Computed values

When trigonal Ni3Co8Rh5 (space group P3m1, No. 156) is calculated with DFT-PBEsol, the K0 is 248 GPa.